{"compound": "rutile ruthenium dioxide", "system": "(110) face, t_film = 15.8 Å", "method": "SCAN+rVV10", "remark": "doubtful: it includes the strain energy of another functional's geometry", "E_surf [J m-2]": 1.69}
{"compound": "Co6NiCu5", "space_group": "#6", "system": "Fe-for-Co substitution (site 3 of 6), substituted fraction x = 1/12", "method": "r2SCAN meta-GGA", "density of states N(E) averaged over approximately E_F ± 0.4 eV [states/eV per atom]": 0.690, "degree of spin polarisation around E_F [%]": -58.70, "net spin magnetic moment per cell [Bohr magnetons]": 24.63, "largest atomic spin magnetic moment [Bohr magnetons]": 3.023}